First-principles data

Crystal  System  Theory  Remark  Closest bonding distance of adsorbate C to surface Re [Å]  Closest bonding distance of adsorbate F to surface Re [Å]  Largest adsorption-induced change in C-F bond length [Å]
CF2 on an otherwise clean Re(0001) surface  undissociated, 0.95 molecules/nm²  r2SCAN+rVV10  at best metastable, as a reacted form is lower in r2SCAN+rVV10  2.09  2.26  0.213